[r²SCAN] a-InGaZnO4 cooled at a rate of 270 × 10¹² K/s, Ga atom (bonded to 4 O; 3.01 Å from the defect) at interstitial H (charge +1; as a hydroxyl; nearest metals Zn at 2.5 Å, Zn at 2.5 Å, In at 2.7 Å, Ga at 3.0 Å and Ga at 3.0 Å) (remark: such values missed their lab check; a learned potential made the glass): ⁷¹Ga QCC (C_Q) = -6.9 MHz, EFG asymmetry parameter η = 0.59